DFT results

crystal; space group; measured; functional; result
fluorite-type SiO2; -; SiO2 (phase not stated): electronic permittivity 2.3 (from n squared); GGA-PBE; "lowest q = 0 optical phonon frequency ν_opt (minus sign if imaginary) 254.1 cm^-1; mean electronic dielectric constant ε∞ 4.463"
MgGeN2; P21/c; -; GGA-PBEsol; "shortest bond length from N to its first coordination sphere 1.875 Å; maximum distance from N to its first-shell neighbors 2.130 Å"
Mn2Fe3PdNi4; P4mm, no. 99; -; GGA-PBE; "lattice constant a 2.648 Å; c-axis lattice parameter 17.49 Å; theoretical density 8.373 g/cm³; mean NN distance 2.533 Å"
SnSi2; P3m1; -; CHGNet 0.3.0 (machine-learned potential); B0 65 GPa